crystal  system  functional  remark  result
amorphous HfO2 with 6.7 OH per nm²  reaction O-H* + Hf(NMe2)4 → O-Hf(NMe2)3* + HNMe2 (Hf(NMe2)4 = tetrakis(dimethylamido)hafnium) at a full inhibitor layer of 1,2-ethanedithiol (bound by ethanedithiol + OH* → C2H5S2* + H2O; 3.3 per nm²), 1.19 nm² cell, gas at 10 Pa  transition-state theory on ωB97M-V//r²SCAN+rVV10  not checked against measurements; from a constrained structure, not a true saddle; one patch of a glass that a learned potential made; with estimated vibrations  log10(k/s⁻¹) from the adsorbed state at 250 °C -5.1
pristine TiN(100)  reaction [C4H10O3P]* + Mo(CO)6 → [C4H10O3P]Mo(CO)5* + CO at a full inhibitor layer of butylphosphonic acid (bound by BuPO3H2 → PC4H10O3* + ½ H2; 5.6 per nm²), 1.78 nm² cell, gas at 10 Pa  transition-state theory on optB88-vdW//r²SCAN+rVV10  not checked against measurements; from a constrained structure, not a true saddle; the final products' energy is unknown; with estimated vibrations  base-10 logarithm of the per-site net rate in s⁻¹ at 150 °C, assuming no competing reactions -86.9; base-10 logarithm of the per-site net rate in s⁻¹ at 250 °C, assuming no competing reactions -70.7; base-10 logarithm of the per-site net rate in s⁻¹ at 350 °C, assuming no competing reactions -59.6
methylated amorphous SiO2 (a model of SiOCH), with 2.8 Si-CH3 and 1.4 OH per nm², carrying the product of O-H* + Mo(PhEt)2 → O-Mo(PhEt)(PhEt·H)*  reaction Mo(PhEt)(PhEt·H)* + H2 → MoH(PhEt)* + PhEt·H2, 1.45 nm² cell  r²SCAN+rVV10  one patch of a glass that a learned potential made; the precursor's own reaction is doubtful; the slab may have a lower form  interatomic distance across the newly formed Mo–H bond in the relaxed product 1.70 Å